formula, symmetry, method, formation energy [eV per atom]
tetragonal BaPdRhGe2, "I-4m2, No. 119", PBEsol, -0.69
Sn3As4, I-43d, r²SCAN, 0.08